First-principles data

[PBEsol on r2SCAN geometries] hexagonal InAs (space group P6₃mc, hexagonal), IDB*-type inversion domain boundary on the (112̄0) plane (remark: not checked against measurements): planar fault energy = 169 mJ/m²